Computed values

monoclinic Ru5Rh2Al7 [No. 10], Co_Rh, on 1 of 4 sublattice sites | DFT-r2SCAN | substitution energy: 1.46 eV
Ni2Se3S, neutral S vacancy in a sheet, 36-atom cell | WC | theoretical gap between filled and empty levels: 0.000 eV
hexagonal Bi(0001) [No. 194], 10.4 Å slab | GAM | work function: 3.89 eV [measured: Bi (rhombohedral, R-3m): work function = 4.34 eV]
monoclinic ZnIn6P5As2 [No. 5], dopant pair: middle | DFT-r2SCAN | interaction energy of the pair (negative for attraction): 0.075 eV
ilmenite CdSnO3 [R-3], As substituting for O, 1 in 24 | DFT-r2SCAN | lattice constant a: 5.581 Å | lattice constant c: 15.24 Å | mean distance from the doped site to its 3 nearest neighbours: 2.342 Å | change in volume per atom: 4.984 %
Na3H2I, (100) thin film, ca. 9 Å thick, in the ordered crystal's own setting | HISS | ionization potential: 5.71 eV
InHf2Zr3N4 [C2/m] | PET-MAD-S 1.6 (machine-learned potential) | bulk modulus: 165 GPa
tetragonal TiTa2NbC4 [No. 119] | PET-OMat-S (machine-learned potential) | bulk modulus: 295 GPa
Cd2ZnS3 [P63mc], (10-10) surface, 10.4 Å film | DFT-HSE06 | mean distance to the nearest neighbour: 2.407 Å | distance between the film's outermost nuclei: 8.981 Å | shortest distance between two atoms: 2.221 Å
Ti4Nb2Mo, (001) thin film, thickness ≈ 12 Å, indexed as {11-20} in the underlying hexagonal cell, V substituted for the outermost Nb | DFT-r2SCAN | density of states within about 0.2 eV of the Fermi level: 1.431 states/eV per atom
SrCuO2 [Cmcm], Rb substituting for Sr, 25% Rb | v2-sregTM | density of states within about 0.4 eV of the Fermi level: 0.187 states/eV per atom
TiAl3-type VPd3, In_Pd (site 2 of 2), on 1 of 24 sublattice sites | DFT-r2SCAN | density of states within about 0.4 eV of the Fermi level: 0.809 states/eV per atom | spin polarisation near the Fermi level: 43.60 % | largest spin moment on one atom: 1.634 μB
Ti4Rh3Co [P4/mmm], V substituting for Ti (13-fold site), 1 in 16 | DFT-PBEsol | density of states within about 0.4 eV of the Fermi level: 1.108 states/eV per atom | spin polarisation near the Fermi level: 8.74 % | largest spin moment on one atom: 1.033 μB
orthorhombic InGaSb2 [No. 31], Al_In (site 2 of 2), on 1 of 8 sublattice sites | SevenNet-l3i5 (machine-learned potential) | substitution energy: -0.05 eV
monoclinic CoNb2Se6 [No. 12] | DFT (LDA) (remark: doubtful: it includes the strain energy of another functional's geometry) | formation energy: -0.63 eV per atom
trigonal Cd5ZnSe3Te3 [No. 156], Va_Te^0 (site 1 of 3), 36-site supercell, all Δμ = 0 relative to the elemental phases | PBEsol+D3 (remark: doubtful: it includes the strain energy of another functional's geometry) | formation energy: 2.64 eV
hexagonal MgHf4InN2(11-20) [No. 187], 8.0 Å slab | r2SCAN+SOC (remark: doubtful: it includes the strain energy of another functional's geometry) | surface energy: 1.87 J/m²
CaZrCu2 [P4/mmm], Ti substituting for Zr, 1 in 8 | DFT-r2SCAN | lattice constant a: 3.346 Å | lattice constant c: 6.908 Å | mean distance from the doped site to its 8 nearest neighbours: 2.652 Å | change in volume per atom: -1.434 %
monoclinic SrRh2Bi2(010) [No. 11], 9.5 Å slab | DFT-PBEsol | surface energy: 0.75 J/m²
NiCu3 [P-6m2] | DFT-HSE06 (remark: doubtful: the run may have ended in a false, metastable or unconverged electronic or spin state) | net magnetic moment: 0.14 μB per atom
trigonal W2TiSi2C5 [No. 156], Al_Si (site 2 of 2), on 1 of 8 sublattice sites | DFT-HSE06 | density of states within about 0.4 eV of the Fermi level: 0.255 states/eV per atom
tetragonal CaFe4Al8 [No. 139], Va_Fe^0, simulation box of 26 atoms | vdW-DF-cx | density of states within about 0.4 eV of the Fermi level: 0.641 states/eV per atom | spin polarisation near the Fermi level: -27.89 % | net spin moment of the cell: 9.427 μB | largest spin moment on one atom: 1.733 μB
monoclinic Y2ScIn3Se6(010) [No. 12], 12.0 Å slab | HISS | electron affinity: 2.89 eV
tetragonal Hf3RhCu2(110) [No. 123], 9.2 Å slab | r2SCAN+SOC | work function: 3.99 eV